DFT results

AlCuZnHf (F-43m) | PBEsol (remark: without LO-TO splitting) | ω_max(Γ): 246 cm-1
HfSi2GeO8 (Cmmm) | r2SCAN (remark: without LO-TO splitting) | ω_max(Γ): 909 cm-1
Ga5N3As2 (R3m) | MACE-MPA-0 (machine-learned potential) (remark: without LO-TO splitting) | ω_max(Γ): 579 cm-1
PdPt6Ti (P4/mmm), -2% isotropic strain within the (001) plane | PBEsol (remark: without LO-TO splitting) | ω_max(Γ): 220 cm-1